{"formula": "SnGe3O4", "sg": "I4mm, No. 107", "xc": "r2SCAN+rVV10", "density [g/cm³]": 5.703, "mean distance to the nearest neighbour [Å]": 2.066, "lattice constant a [Å]": 5.102, "lattice constant c [Å]": 8.964, "mean distance from Sn to its 4 nearest neighbours [Å]": 2.215, "mean distance from Ge to its 4 nearest neighbours [Å]": 2.054}
{"formula": "In7N3Sb4", "sg": "R3, No. 146", "case": "at 4 gigapascals", "xc": "HISS+SOC", "remark": "doubtful", "computed smallest direct gap [eV]": 0.498}